Na2(NO2)(NO3) (P1) | r2SCAN | ε(0) 5.2
Zr2NbAu (P42/mmc) | r2SCAN | calculated VBM–CBM gap 0.00 eV